## hydroxylated (101) surface of α-cristobalite SiO2, 4.9 OH nm⁻², all single silanols, reaction O-Mn(C5H5)* + NH3 → O-Mn(NH2)* + CpH (co-reactant's ligand exchange; following O-H* + MnCp2 → O-Mn(C5H5)* + CpH; the grafted Mn is bonded to one O and one OH of the surface), surface supercell of 1.63 nm²
transition-state theory on ωB97M-V//r²SCAN+rVV10 results
remark: r2SCAN+rVV10 missed its lab check on barriers; the products lie above the transition state; the reference surface isn't in its lowest form
log10 of the number of barrier crossings per second per free site from the gas at 1 Torr, 200 °C: -3.4
log10 of the number of barrier crossings per second per free site from the gas at 1 Torr, 300 °C: -2.4
log10 of the number of barrier crossings per second per free site from the gas at 1 Torr, 400 °C: -1.7
log₁₀ of the first-order rate constant for reaction from the adsorbed state, in s⁻¹, at 100 °C: -7.4
log₁₀ of the first-order rate constant for reaction from the adsorbed state, in s⁻¹, at 200 °C: -3.3
log₁₀ of the first-order rate constant for reaction from the adsorbed state, in s⁻¹, at 300 °C: -0.6